First-principles data

[optB88-vdW//rev-vdW-DF2] reaction cyclo[CH(CH(CH3)2)CH2CH2CH(CH3)CH2CH2]* → cyclo[C(CH(CH3)2)CH2CH2CH(CH3)CH2CH2]* + H* on Ru(0001) (remark: the same calculation in rev-vdW-DF2 missed its lab check): E_TS − E_IS, with the adsorbed reactant as initial state = 1.10 eV, E_TS − E(gas-phase reactant) = -0.13 eV
[r2SCAN+rVV10//rev-vdW-DF2] reaction MoCp(CO)2(NO)* + O* → Mo(cyclo[CCHCHCHCH])(CO)2(NO)* + OH* on Mo(111) (remark: the same calculation in rev-vdW-DF2 missed its lab check; further bonds break past the saddle): energy barrier measured from the isolated adsorbed reactants = 1.25 eV
[ωB97M-V//ωB97X-D3(BJ)] the gas-phase dissociative electron attachment e⁻ + Ti(NEt2)2 → Ti(NEt2)⁻ + NEt2 (remark: not checked against measurements): thermodynamic energy threshold E_thr at 0 K = 2.73 eV
[DFT-r2SCAN] an O vacancy in amorphous In-Ga-Zn oxide (In:Ga:Zn = 3:1:1), mean over sites (remark: a learned potential made the glass; not checked against measurements; the RPA puts such levels lower in energy; leaves out sites that trap nothing, so probably too deep for the whole film; some of its traps are shallow in r2SCAN, and may ionise in a larger cell): (0/2+) charge transition level below the CBM = -0.49 eV, depth of the ε(+2/0) transition level below the CBM, after any downhill hop at each charge = -0.67 eV, E_C − ε(+2/0), both charge states at one site = -0.41 eV
[optB88-vdW//r2SCAN+rVV10] pristine W(110), inhibitor layer of hexamethyldisilazane (bound by SiMe3(NHSiMe3) → Si2C6H18N* + ½ H2), 1.48 nm² supercell (remark: r2SCAN+rVV10 missed its lab check on layers' densities and losses; a molecule has in effect broken; its electronic state is in doubt): ΔE_rxn per added molecule, 2 → 2.7 nm⁻² = -0.25 eV
[ωB97X-D3(BJ)] gaseous Rh(C2H4), name: (ethylene)rhodium: Hirshfeld charge of the rhodium atom = 0.21 e, net Hirshfeld charge on the ethylene ligand = -0.21 e, spin population (Hirshfeld) of the rhodium atom = 1.00, Hirshfeld spin population on the ethylene ligand = -0.01
[transition-state theory on PBEsol with r2SCAN+rVV10's prefactor] single Ru adatom on the Ta_0.75Al_0.25 top layer of Ta(110) (remark: not checked against measurements; the added element's arrangement is assumed; the prefactor is assumed, and may be tenfold off): rate constant k_ex(25 °C) per path for exchange with a surface atom = 1.3e-08 s⁻¹, rate constant k_ex(100 °C) per path for exchange with a surface atom = 0.00016 s⁻¹, rate constant k_ex(250 °C) per path for exchange with a surface atom = 7.7 s⁻¹, rate constant k_ex(400 °C) per path for exchange with a surface atom = 3000 s⁻¹
[DFT-PBEsol] Gd/F co-substituted polar orthorhombic Hf0.5Zr0.5O2, Gd at 6.25% of the cation sublattice and F at 3.12% of the anion sublattice, fully relaxed at zero stress, one Hf15Zr15Gd2O62F2 special quasirandom structure, uniform switching path that exchanges the polar and spacer layers (remark: the same calculation in r2SCAN+rVV10 missed its lab check; real films switch at far lower fields): intrinsic switching field from the maximum slope of the energy path, forward = 12.5 MV/cm, intrinsic coercive field from the maximum slope of the switching path, backward = 8.0 MV/cm
[DFT-r2SCAN] Sc/F co-substituted polar orthorhombic ZrO2, Sc at 6.25% of the cation sublattice and F at 3.12% of the anion sublattice, cell relaxed to zero stress, single Zr30Sc2O62F2 SQS, all units switched together via the tetragonal structure (remark: not checked against measurements): ferroelectric switching barrier = 46.2 meV per formula unit, ΔE between final and initial polarization states, E_final − E_initial, with dopants kept on their original sites = 7.1 meV per formula unit, ½ΔP on switching, c-axis component = 49.0 μC/cm2
[DFT-r2SCAN] N on O's site in amorphous In-Ga oxide (In:Ga = 3:1), charge 0, with N bonded to Ga at 1.98 Å, In at 2.16 Å, In at 2.26 Å, In at 2.64 Å (remark: a learned potential made the glass): Bader effective charge of that N = -1.21 e
[ωB97M-V/SMD//B3LYP-D4 with 12 explicit outer waters and a learned potential's vibrations] aqueous conversion of [RuO2F2(H2O)2] (octahedral, triplet) to [RuO2F2(H2O)] (trigonal bipyramidal, triplet), any H2O consumed or released counted as liquid water (remark: not checked against measurements; unsure by about 10 kJ/mol): standard free energy change ΔG° at 25 °C = 24.0 kJ mol⁻¹
[r2SCAN + transition-state theory with a kT/h prefactor] a Si dangling bond (backed by two Ge and one O) near the interface of HfO2/SiO2 on Si0.75Ge0.25(001) strained to Si, 0.4 Å into the Si0.75Ge0.25 from interface 4, the lower (001) face of Si0.75Ge0.25 against SiO2, total charge +1, reaction: Si-H + H on an anion → bare Si + H2 (remark: one path at one site in one model; the reactants have a lower arrangement; the same calculation in HSE06 missed its lab check): log10 of the ZPE-corrected forward rate constant in s⁻¹ at 125 °C = 6.1, log10 of the ZPE-corrected forward rate constant in s⁻¹ at 400 °C = 9.1
[r2SCAN + T-matrix] corundum (Al2O3), As_Al defect, charge state -2, As relaxed off-center (remark: not checked against measurements; the defect's scattering is probably a little low; a weak resonance can come from the cell's size): resonance frequency for phonon scattering = 4.1 THz
[ωB97M-V//ωB97X-D3(BJ)] gaseous NCl2Br, name: bromodichloroamine (remark: not checked against measurements; spin-contaminated): vertical electron detachment energy of the strongly stretched anion = 3.32 eV
[RPBE//rev-vdW-DF2] reaction SiH3I* → SiH2I* + H* on Si-terminated ZrSi2(021) (axes c < a < b): E_TS − E_IS, with the adsorbed reactant as initial state = 0.39 eV, E_TS − E(gas-phase reactant) = 0.47 eV
[transition-state theory on optB88-vdW//r2SCAN+rVV10] pristine Cu(111), reaction Ru(tmm)(CO)3 → Ru(tmm)(CO)2* + CO* (Ru(tmm)(CO)3 = tricarbonyl(trimethylenemethane)ruthenium) at a full inhibitor layer of 1-octanethiol (bound by OctSH → C8H17S* + ½ H2; 6.1 per nm²), at a gas pressure of 10 Pa, in a 1.48 nm² simulation cell (remark: not checked against measurements; a surface atom is drawn up, over an unknown barrier; an inhibitor lifts off the surface, over an unknown barrier; from a constrained structure, not a true saddle; includes a rearrangement of the surface; the inhibitors move aside, over an unknown barrier; with estimated vibrations): Arrhenius activation energy of the reaction from the adsorbed state at 250 °C = 4.85 eV, log10 of the forward rate constant from the adsorbed state (s⁻¹) at 250 °C = -33.7, log10 of the fraction of impinging molecules that react at 250 °C = -48.0